Calculated properties

HSE06 run on (30-1) ordered Cd0.5Zn0.5S surface [Cm], S termination above Cd2Zn2S3, from the bulk band edges finished: conduction band minimum below the vacuum level = 4.09 eV
r²SCAN with HSE06 band edges run on Al2Ge2O7 [C2/c], Ge vacancy (remark: further charges may be stable) finished: (2+/1+) thermodynamic transition level above the valence band edge = 1.56 eV, (2+/1+) thermodynamic transition level below the conduction band edge = 4.06 eV, (1+/0) thermodynamic transition level above the valence band edge = 2.36 eV, (1+/0) thermodynamic transition level below the conduction band edge = 3.26 eV, (0/2-) thermodynamic transition level above the valence band edge = 2.75 eV, (0/2-) thermodynamic transition level below the conduction band edge = 2.88 eV
PBE0 run on HfO2 [Pca21], Al on Hf's site next to Y on Hf's site (remark: the host may rearrange around Al_Hf–Y_Hf(+1)) finished: (1+/0) thermodynamic transition level above the valence band edge = 0.89 eV
r2SCAN run on (010) Dy2NiSn6 surface [Cmmm], Dy termination above Sn finished: E_vac − EF = 2.71 eV
r2SCAN run on (110) Sc2TiRh5B2 surface [P4/mbm], a half-occupied layer of Ti termination above ScRh2 finished: E_surf = 2.53 J/m^2
r2SCAN run on LaIr3B2 [P6/mmm] finished: D(EF) with spin-orbit interaction = 0.33 per eV per atom, spin-orbit-corrected cohesive energy E_coh = 6.59 eV per atom
HSE06 run on c-Si, B–Co complex (B_Si–Co_i) finished: binding energy Eb (p-type limit, EF = Ev, energy cost of separating the pair) = 0.45 eV, binding energy Eb (EF = Ev + Eg/2, energy cost of separating the pair) = 0.45 eV, binding energy Eb (n-type limit, EF = Ec, energy cost of separating the pair) = 0.40 eV, binding energy Eb (neutral defects, energy cost of separating the pair) = 1.54 eV
r2SCAN run on (11-1) LaCuS2 surface [P2_1/c], S termination above Cu, from the bulk band edges finished: conduction band minimum below the vacuum level = 3.42 eV
DD-RSH-CAM run on BiPS4 [Ibca], Bi self-interstitial (remark: From another starting structure this defect rearranged the whole cell, so a lower form exists, its energies are upper limits, and its levels may be wrong) finished: (3+/1+) thermodynamic transition level above the valence band edge = 1.82 eV, (3+/1+) thermodynamic transition level below the conduction band edge = 0.71 eV
r²SCAN+rVV10 run on (131) CaLa5Te6 surface [C2/m], CaLa5Te6 termination above CaLa5Te6 finished: E_vac − EF = 2.86 eV
r2SCAN run on (211) epsilon-Fe5Al8 surface, a half-occupied layer of Al termination above 2 Al and 2 Al finished: E_vac − EF = 4.30 eV
r²SCAN+rVV10 with HSE06 band edges run on Sb2AsS2 [C2/m], Cl at the S position, most favourable growth environment for this defect, position 4i, (x, y, z) = (0.2, 0, 0.74) (remark: further charges may be stable) finished: ΔHf (EF = E_VBM + Eg/2) = 0.39 eV